tetragonal ordered HgSe₀.₂Te₀.₈ (100) (I4̄, #82) (10.2-Å-thick slab) was studied in LDA, where its ionization energy equals 5.43 eV. A neutral La vacancy in LaCoAs2 (P4/nmm) (32-atom cell) was studied in r²SCAN, where its mean outward displacement of first-shell atoms from the defect site equals -0.054 Å and its maximum atomic displacement in the host lattice equals 0.203 Å. A sheet of ZrS2IBr (P-1) (1 layer) was studied in HSE06+D3, where its calculated minimum direct band gap equals 2.495 eV. Within r²SCAN, Hf4Zr3Ti (Pmn21) is found to have a volume of 22.2 A^3/atom. A neutral Cu interstitial in ScInN2 (P1) (24-atom cell, from the pure elements) was studied in HSE (remark: doubtful: it includes the strain energy of another functional's geometry), where its formation enthalpy equals 3.34 eV. A S_O center (2-fold site) in monoclinic K₂H₆CoP₂O₈ (C2/m, #12) (site fraction 1/16) was studied in r²SCAN, where its net spin magnetisation per cell equals 6 Bohr magnetons and its highest spin magnetic moment among all atomic sites equals 2.674 Bohr magnetons. A Pt_Cu center (site 1 of 3) in hexagonal AuCu₆Sn₅ (P6̄m2, #187) (site fraction 1/18) was studied in r²SCAN, where its density of states within about 0.4 eV of the Fermi energy equals 0.342 states/eV per atom. Within HISS, a neutral Ga-on-Pd antisite in PdNi3Ga3Al (R3) (32-atom cell) is found to have a density of states within about 0.4 eV of the Fermi energy of 0.145 states/eV per atom. monoclinic Cd₂Hg₂ZnS₅ (010) (Cm, #8) (6.1-Å-thick slab) was studied in r²SCAN, where its EA equals 4.22 eV. trigonal Ca₂SnTe₃ (P3̄m1, #164) was studied in r²SCAN, where its calculated band gap equals 1.61 eV. Within r²SCAN, FeCo2Pd2 (P-1) is found to have a calculated band gap of 0.00 eV. Within GGA-PBEsol, monoclinic BaAgSbSe₃ (010) (P2₁/m, #11) (10.6-Å-thick slab) is found to have a mean nearest-neighbour (NN) spacing of 2.698 Å, a geometric slab thickness excluding atomic radii of 8.940 Å and a minimum atomic pair distance r_min of 2.540 Å.